Computed values

HfZrO4 in P-1, Cd on Hf's site, an ordered alloy, in the growth that favours it most, with chemical potentials relative to the elements of -1.42 eV for Cd and -9.21 eV for Hf
functional: r²SCAN with HSE06 band edges + a polaron self-interaction correction
remark: not checked against measurements
formation energy E_f of the defect with charge -1 for a Fermi level at the top of the valence band: 4.63 eV